Cu6AlGe in P4/mmm; PET-OMAD-S (machine-learned potential); E<sub>mix</sub> (ref. Cu<sub>3</sub>Ge and Cu<sub>3</sub>Al, both Pm-3m) -0.830 meV/atom
Pt<sub>5</sub>S<sub>3</sub>Se<sub>5</sub>Te<sub>2</sub> in #156, bismuth-on-selenium substitution (Bi<sub>Se</sub>) (site 5 of 5), 20% Bi; r2SCAN+rVV10; DOS within ~0.4 eV of E<sub>F</sub> 0.275 states/eV per atom